Simulation summary

Crystal	Symmetry	System	Method	Result
Sc8CS4	R-3m	neutral Ar interstitial, 26-atom cell, from the pure elements	DFT (r2SCAN)	defect formation energy 4.09 eV
Hf$_4$BN$_2$	Cmcm	phosphorus-for-nitrogen substitution (P$_{N}$), 1/12 substitution	hybrid DFT (HSE06)	substitution energy 2.41 eV
CdSiPAs	Cc	(010) slab, d$_{slab}$ = 12.2 Å	PBEsol+D3	electron affinity 4.35 eV
zinc blende indium(III) phosphide	-	iridium-for-indium substitution (Ir$_{In}$), 1/16 substitution	DD-RSH-CAM	largest spin moment on one atom 0.907 μB
Cd$_5$ZnTe$_6$	R3	arsenic-for-tellurium substitution (As$_{Te}$) (site 4 of 4), 1/12 substitution	DFT (r2SCAN)	lattice constant a 7.853 Å; lattice constant c 22.52 Å; mean distance from the doped site to its 4 nearest neighbours 2.590 Å; change in volume per atom -1.910 %
Mg$_2$Ru$_2$Sn	-	(100) film, thickness ≈ 10 Å, indices referred to the ordered cell, Cd substituted for the outermost Mg	PBEsol+DMFT	largest lasting moment of a d shell in the paramagnet 0.507 μB; largest instantaneous moment of a d shell 1.521 μB; mass enhancement of the quasiparticles 1.416
RhZn	-	(110) film, roughly 10 Å in thickness, outermost Rh sites occupied by Ni	DFT (LDA)	density of states within about 0.2 eV of the Fermi level 0.540 states/eV per atom
Ca$_2$YAl$_9$	R$\bar{3}$m	neutral aluminum vacancy (V$_{Al}$) (site 3 of 3), 48-atom simulation cell	hybrid DFT (HSE06)	density of states within about 0.4 eV of the Fermi level 0.359 states/eV per atom